Computed values

Calculations on a Ga-on-Pb substitution (Ga_{Pb}) (site 1 of 5) in Pb5Sn2S5Se2 (#8) (1 in 15) with PET-MAD-S 1.6 (machine-learned potential) yield a substitution energy E_sub of 0.78 eV.